First-principles data

| Formula | System | Functional | Mean Bader charge on Lu atoms [e] | Mean Bader charge on Hf atoms [e] | Mean Bader charge on O atoms [e] |
|---|---|---|---|---|---|
| HfO2 (polar orthorhombic Pca2₁) doped with Lu on 6.25% of the cation sublattice and charge-balanced by vacancies on 1.56% of O sites | (111)-oriented film at +2% biaxial strain, single Hf30Lu2O63 special quasirandom structure | r²SCAN+rVV10 | 2.21 | 2.73 | -1.37 |